First-principles data

r2SCAN + Boltzmann transport predicts that alpha-tungsten monoboride (remark: this method missed its lab check) has a phonon-limited electrical resistivity along a at 295 K of 13.3 uOhm cm, a ρ_c(295 K), phonon-limited of 18.3 uOhm cm and a direction-averaged phonon-limited resistivity at 295 K of 14.6 uOhm cm.

PBEsol + Boltzmann transport gives LaCu2Si2 [I4/mmm] (remark: the same calculation in r2SCAN missed its lab check) a phonon-limited electrical resistivity along a at 295 K of 12.1 uOhm cm, a ρ_c(295 K), phonon-limited of 11.6 uOhm cm and a direction-averaged phonon-limited resistivity at 295 K of 11.9 uOhm cm.